Computed values

compound, space group, system, method, remark, result
NaRhSn, "Pnma, #62", -, r²SCAN, -, formation energy -0.36 eV/atom
SrAl₂Te₄, "Fddd, #70", -, r2SCAN+rVV10, -, shear modulus 18 GPa; Young's modulus 45 GPa
Cu₁₇SiP₉(411) surface, "I4̄m2, #119", -, r²SCAN, -, surface energy 0.87 J/m2
Pd₇SnSi₂, "I4/mmm, #139", -, r²SCAN, -, bulk modulus 172 GPa
V4O9, C2/m, -, HSE06, -, calculated band gap 0.00 eV
orthorhombic ZnSiN2, Pna21, C on N's site, "the study of a defect (r2SCAN, along one configuration coordinate)", -, room-temperature width of the acceptor's emission band 0.54 eV; defect's Huang-Rhys factor 8.0
La₇YBi₇IO₃₂, "P1, #1", -, r²SCAN, -, calculated band gap 0.79 eV
Ba3PdV4(PO4)8, P1, -, r2SCAN+U, the magnetic order is undecided, largest atomic moment 0.84 μB; magnetisation 0.07 T; lead of parallel spins over the best other order 0.0 meV per magnetic atom
Hf₂N₂Te, "P3̄m1, #164", -, r²SCAN, -, shear modulus 78 GPa; Young's modulus 199 GPa
K₃AuO₂, "R3̄c, #167", -, r²SCAN, -, density 4.38 g/cm³; cohesive energy 3.07 eV/atom
CsLiMg₄(BF₄)₁₀, "P1̄, #2", -, r²SCAN, -, bulk modulus 5 GPa
Ti₇Cl₁₆, "P2₁/c, #14", -, r2SCAN+U, -, bulk modulus 15 GPa